When gaseous Si(SiH3)F3 (name: trifluoro(silyl)silane) is calculated with ωB97M-V without VV10//ωB97X-D3(BJ), the dipole moment is 2.17 D. When wurtzite Al0.75Sc0.25N in which Ti replaces 8.33% of the cations and C replaces 8.33% of the anions (unstressed single-domain crystal, disorder represented by a single Al32Sc12Ti4C4N44 quasirandom cell) is calculated with r²SCAN (remark: not checked against measurements), the elastic constant C11 is 317 GPa, the elastic constant C12 is 151 GPa, the elastic constant C13 is 129 GPa, the elastic constant C33 is 222 GPa and the elastic constant C44 is 107 GPa. When SiI3N(CH3)2 on the Mo/Si-terminated (110) surface of tetragonal MoSi2 is calculated with r²SCAN+rVV10//rev-vdW-DF2 (remark: the same calculation in rev-vdW-DF2 missed its lab check), the adsorption energy (negative if bound) is -2.75 eV and the formation energy (against CH4(g), NH3(g), SiH4(g), HI(g) and H2(g)) is -3.28 eV. We ran harmonic transition-state theory on rev-vdW-DF2 on the reaction Cu(hfac)2* → Cu(hfac)* + hfac* on Al-terminated θ-CuAl2(001) precovered with 1.1 hfac per nm² (1.83 nm² cell, hfac: hexafluoroacetylacetonate) (remark: this method missed its lab check on clean surfaces' barriers; the layer rearranges into a higher form than its reference, and a lower one may exist; only an estimate, as no saddle converged; may be too fast, as any rise to the separated fragments isn't counted) and found that its log10 of the reaction probability per collision from the gas (300 °C, if the layer doesn't block it) is 0.0. We ran r²SCAN+rVV10 on bis(cyclopentadienyl)ruthenium adsorbed on hydroxylated m-ZrO2(-111) with 4.5 bridging OH/nm² (surface cell area 1.33 nm²) (remark: not checked against measurements) and found that its molecular adsorption energy (negative if bound) is -0.89 eV. When a Zn atom (with a share of the trapped electrons; neighbours O at 2.01, 2.02 and 2.11 Å; nearest metal Zn at 2.54 Å; 2.5 Å from the defect) at an O vacancy holding one H (charge -1; as H on metal; the missing O was bonded to 1 In and 3 Zn; nearest metals Zn at 1.8 Å, Zn at 2.2 Å, In at 2.3 Å, Zn at 2.5 Å and Zn at 3.1 Å) in amorphous indium zinc oxide with an atomic In:Zn ratio of 1:5 is calculated with r²SCAN (remark: a learned potential made the glass; it may ionize in a larger cell; metals trap two of the electrons, and in HSE06 such forms are almost never as stable as charge +1), the gain of s electrons in the atom's sphere (relative to the same atom without the defect) is 0.09. We ran r²SCAN+rVV10 on N2O/Cu(111), clean surface (coverage 1.14 per nm², reacted: split into N2 (on Cu) and O (on Cu), 1 N-O bond opened) (remark: this method missed its lab check; other products may be lower) and found that its reactive adsorption energy from the gas (negative if exothermic) is -2.55 eV. We ran r²SCAN+rVV10 on tricarbonyl(2,3-dimethylbutadiene)ruthenium adsorbed on β-Si3N4(0001) with 6.0 F and 6.0 NH per nm² (intact molecule, surface coverage 0.67 nm^-2) and found that its shortest nonbonded distance from adsorbate O to surface H is 2.39 Å and its largest change in Ru-C bond length on adsorption is 0.024 Å. We ran harmonic transition-state theory on r²SCAN+rVV10//rev-vdW-DF2 on the reaction Mo((CH3)3CN)2(N(CH3)2)2* → Mo(CH3C(CH2)(CH3)N)((CH3)3CN)(N(CH3)2)2* + H* on Mo(110) precovered with 11.4 Si per nm² (supercell area of 1.75 nm²) (remark: the same calculation in rev-vdW-DF2 missed its lab check on clean surfaces' barriers; may be too fast, as any rise to the separated fragments isn't counted) and found that its log10 of the reaction probability per collision from the gas (300 °C) is 0.0. We ran transition-state theory on r²SCAN+rVV10 on HfCl4 adsorbed on a full inhibitor layer of 2,2,6,6-tetramethyl-3,5-heptanedione (enol) (bound by Hthd + OH* → C11H19O2* + H2O; 1.7 per nm²), less one molecule per cell, on amorphous HfO2 surface with an OH density of 6.7 nm⁻² (surface cell area 1.19 nm²) (remark: not checked against measurements; one patch of a glass that a learned potential made; with estimated vibrations) and found that its Arrhenius activation energy of molecular desorption (250 °C) is 2.65 eV, its log10 of the prefactor of molecular desorption in s⁻¹ (250 °C) is 18.2, its log10 of the rate constant of molecular desorption in s⁻¹ (150 °C) is -13.4, its log10 of the rate constant of molecular desorption in s⁻¹ (250 °C) is -7.4 and its log10 of the rate constant of molecular desorption in s⁻¹ (350 °C) is -3.3. We ran ωB97X-D3(BJ) on gaseous YH (name: yttrium monohydride) and found that its zero-point energy is 0.094 eV and its harmonic wavenumber is 1524 cm-1. We ran r²SCAN on HSE06 geometries on the vacancy-H pair (V_N–H_i) in orthorhombic disilicon dinitride oxide in Cmc2_1, orthorhombic (charge +1, spin 1/2, about C1 symmetry, nucleus: Si with 1 O at 1.60 Å and 2 N at 1.69 to 1.71 Å, with the most spin) (remark: this charge is never the stable one; the isotropic part lacks core polarization) and found that its isotropic ²⁹Si hyperfine coupling a is -359 MHz and its axial ²⁹Si hyperfine coupling b (A∥ = a + 2b) is -29.9 MHz. We ran optB88-vdW//rev-vdW-DF2 on cyclo[CH2CH2CH2CH2CH2CH2]* → cyclo[CH2CH2CH2CH2CH2CH]* + H* on the Al-terminated (110) surface of Al3Ti (remark: the same calculation in rev-vdW-DF2 missed its lab check) and found that its activation barrier from the adsorbed reactant is 1.69 eV and its energy of the transition state relative to the gas-phase reactant is 1.19 eV. When the reaction SiH(CH3)3* → Si(CH3)3* + H* on Ir(111) precovered with 11.6 F per nm² (1.03 nm² cell) is calculated with rev-vdW-DF2, the Si-H distance in the transition state (breaking bond) is 2.17 Å, the magnitude of the transition state's imaginary frequency (rigid slab) is 207 cm-1, the net Bader charge on the adsorbate in the transition state is 1.08 e and the zero-point correction to the forward barrier is -0.08 eV. When the first transition state in the aqueous cleavage of the Nb-N bond of NbO(OH)2-NHNbO(OH)2 (a cluster model of the oxidised surface of a nitride of Nb) by H3PO4 (3 further explicit waters, etchant at 1 mol/L, a path on which the metal first binds the new group; at this point: Nb-O forms) is calculated with ωB97M-V/SMD//B3LYP-D4, the Nb-N Wiberg bond order (bond to the leaving group) is 0.59, the intrinsic atomic orbital charge on the central Nb is 1.88 e and the intrinsic atomic orbital charge on the leaving N is -0.96 e. When the reactant complex of the gas-phase protolysis MoO2Cl2 + CH3CH(CH3)OH → MoO2(CH3CH(CH3)O)Cl + HCl (multiplicity = 1) is calculated with ωB97X-D3(BJ), the Mo-Cl distance (bond that the reaction breaks) is 2.34 Å, the Mo-Cl Mayer bond order (bond that the reaction breaks) is 0.88, the H-O distance (bond that the reaction breaks) is 0.97 Å, the H-O Mayer bond order (bond that the reaction breaks) is 0.93, the Mo-O distance (bond that the reaction forms) is 2.27 Å and the Mo-O Mayer bond order (bond that the reaction forms) is 0.30. We ran rev-vdW-DF2 on CNH2 adsorbed on Al-terminated Al3Ta(110) and found that its shortest bond from adsorbate C to surface Al is 1.93 Å, its shortest bond from adsorbate C to surface Ta is 2.13 Å, its shortest bond from adsorbate N to surface Al is 2.09 Å, its C-N bond length within the adsorbate is 1.45 Å and its longest N-H bond length within the adsorbate is 1.03 Å. When a lone Nb adatom on Ti-terminated TiN(111) with nothing else adsorbed is calculated with transition-state theory on rev-vdW-DF2 (remark: the same calculation in r2SCAN+rVV10 missed its lab check on barriers; the program warned about an electronic state), the rate per path of hopping in the easiest direction (25 °C) is 1.2e+09 s⁻¹, the rate per path of hopping in the easiest direction (100 °C) is 5.6e+09 s⁻¹, the rate per path of hopping in the easiest direction (250 °C) is 3.2e+10 s⁻¹ and the rate per path of hopping in the easiest direction (400 °C) is 8.3e+10 s⁻¹. We ran rev-vdW-DF2 on substitutional Ta at the Al site 2.1 Å below the Al/Ni-terminated NiAl(110) surface and found that its height of Ta above the clean surface's top atoms is -2.03 Å, its displacement of Ta from the lattice site is 0.09 Å, its distance from Ta to the nearest Ni is 2.44 Å, its distance from Ta to the nearest Al is 2.91 Å, its Bader charge of Ta is 0.99 e and its largest displacement of a host atom is 0.12 Å. When oxygen atom transfer between RuO4 and CO to give RuO3 and CO2 in the gas phase is calculated with ωB97M-V//ωB97X-D3(BJ) (remark: spin-contaminated), the Eckart tunneling factor at the highest transition state (100 °C) is 1.6, the Eckart tunneling factor at the highest transition state (200 °C) is 1.3, the Eckart tunneling factor at the highest transition state (300 °C) is 1.2 and the Eckart tunneling factor at the highest transition state (400 °C) is 1.1. When the reaction Al* + 3 F* + 2 PMe3(g) → Al vacancy + AlF3(PMe3)2(g) at a top Al atom (originally bonded to 3 O and 3 F) on fluorinated α-Al2O3 (0001) surface with an F coverage of 15.3 nm⁻² (1.37 nm² supercell) is calculated with HSE06-D3(BJ)//r²SCAN+rVV10 (remark: not checked against measurements), the overall reaction energy per atom removed is 2.30 eV. When gaseous ZrF(NMe2) (name: (dimethylamido)fluorozirconium) is calculated with PBE0-D3(BJ)//ωB97X-D3(BJ) (remark: the singlet is spin-contaminated, so the true gap may differ much; a ground state's spin is unsure), the electronic energy of the singlet relative to the triplet is 0.08 eV. When a surface Al atom (bonded to 6 Ru and 2 Al, and to F of the adsorbate; 0.1 Å above the adsorbate-free surface's top heavy atom; one of 2 alike) beside intact adsorbed MoF6 on clean RuAl(110) surface (surface coverage 1.00 nm⁻²) is calculated with r²SCAN ΔSCF on r²SCAN+rVV10 geometries (remark: its lab check passed, but had no case like this; partly dissociated, with a bond stretched by over 18%; at best metastable, as a reacted form is lower), the core-level Al 2p3/2 binding-energy shift (relative to the substrate's own line) is 0.77 eV, the initial-state part of the Al 2p3/2 shift (relative to the substrate's own line) is 0.80 eV and the final-state (screening) part of the Al 2p3/2 shift (relative to the substrate's own line) is -0.03 eV. We ran GGA-PBEsol on a TiO2/SiO2 superlattice (rutile phase, (001) stacking) (3 and 3 cation planes in turn, stress-free, space group Amm2, the ideal rutile cell's axes a ≤ b, single domain at 0 K and fixed strain) (remark: the same calculation in r2SCAN+rVV10 missed its lab check; the cell is polar, so this may be a frozen ferroelectric's response; undoped rutile TiO2 comes out much too soft) and found that its mean static permittivity is 35.1, its static permittivity normal to the layers is 22.6, its static permittivity along a is 41.4, its static permittivity along b is 41.4 and its static permittivity along c is 22.6. When a free-standing (100) slab of antipolar orthorhombic (Pbca) Hf0.5Zr0.5O2 with 6 cation layers (10.0 x 5.2 x 5.1 Å reference cell for hkl, interleaved Hf and Zr planes, top and bottom surfaces each with 1 H2O adsorbed per 27 Å² cell) is calculated with HSE06 on r²SCAN+rVV10 geometries (remark: not checked against measurements; sensitive to the arrangement of H), the magnitude of the difference between its faces' vacuum levels is 0.00 eV and the change in ionisation energy from the bare film (from the bulk band edge, mean of both faces) is -0.83 eV. We ran rev-vdW-DF2 on an ordered monolayer of the thiol C11H24OS (R-SH → RS* + H*, R = 11-hydroxyundecyl, H* on a surface anion) on anatase-type TiO2 with a clean exposed (101) plane (surface density 5.17 molecules per nm², 2 in each cell) (remark: this kind of calculation missed its lab check; such tilts were far too large; protons moved, so the layer isn't quite the equation's product) and found that its mean tilt of the tails from the surface normal is 32 degrees. When the reaction MoO2Cl2 → MoO2Cl* + Cl* on (0001) facet of wurtzite-type ZnO bearing 5.6 bridging hydroxyl (OH) groups per square nanometer (surface cell area 1.08 nm²) is calculated with HSE06-D3(BJ)//r²SCAN+rVV10 (remark: r2SCAN+rVV10 missed its lab check on barriers; a higher saddle may lie on the way; a lower path may exist; includes a rearrangement of the surface; other bonds change too; the polar slab has an unscreened field), the activation barrier (from the adsorbed state) is 0.22 eV. We ran LAK with a full core hole on r²SCAN geometries on an O atom (of a hydroxyl; neighbours Ga at 1.95 Å (which has 5 O), In at 2.14 Å (6 O); H at 0.982 Å; 0.98 Å from the defect) at interstitial H (charge +1; as a hydroxyl; nearest metals Ga at 2.3 Å, Ga at 2.7 Å, In at 2.8 Å, Zn at 2.9 Å and In at 3.0 Å) in a-InGaZnO4 model prepared by cooling at 3 K/ps (broadening width 1 eV, energies corrected to reproduce the experimental peak in ZnO) (remark: such values missed their lab check; a learned potential made the glass; includes a lasting rearrangement of the glass) and found that its onset of the O K-edge absorption (where the cross-section reaches 0.25 Mb) is 533.53 eV, its centroid of the O K-edge absorption (over 528 to 548 eV) is 539.66 eV, its peak energy of the O K-edge absorption (1st of 2 peaks) is 535.8 eV and its peak energy of the O K-edge absorption (2nd of 2 peaks) is 538.4 eV. We ran r²SCAN on the homoepitaxial Ru adatom on hcp Ru(10-11) (in a larger cell of 144 sites, ideal cut, lowest-energy termination) (remark: not checked against measurements; uses lower magnetic states in which it wasn't relaxed) and found that its formation energy (against the bulk) is 0.81 eV. We ran binary-encounter-Bethe (BEB) theory on Hartree-Fock orbitals with an ωB97M-V threshold on gaseous TiMeCl2 (name: dichloro(methyl)titanium) (remark: not checked against measurements; Hartree-Fock's electronic state may differ from DFT's) and found that its peak total electron-impact ionization cross section is 12.3 Å² and its electron energy at the peak of the ionization cross section is 72 eV. We ran r²SCAN + SOC + Boltzmann transport with a constant mean free path on tetragonal Co2LaB2 in I4/mmm, tetragonal (r2SCAN lattice parameters and atomic positions) (remark: the same calculation in r2SCAN missed its lab check) and found that its ordinary weak-field Hall coefficient at 295 K (negative if electron-like) (field along a) is 0.541 ×10⁻¹⁰ m³/C, its ordinary weak-field Hall coefficient at 295 K (negative if electron-like) (field along c) is 5.39 ×10⁻¹⁰ m³/C and its ordinary weak-field Hall coefficient at 295 K (negative if electron-like) (averaged over directions) is 2.16 ×10⁻¹⁰ m³/C. We ran TASK on substitutional N on a threefold-coordinated Si site with three C neighbors near the 4H-SiC/SiO2 interface (polar faces) (0.8 Å deep in 4H-SiC, interface 1, Si-face (0001) 4H-SiC/SiO2) (remark: one site in one model; the same calculation in HSE06 missed its lab check) and found that its transition level above valence band of 4H-SiC (+1/0) is 0.54 eV and its transition level above valence band of 4H-SiC (0/-1) is 2.72 eV.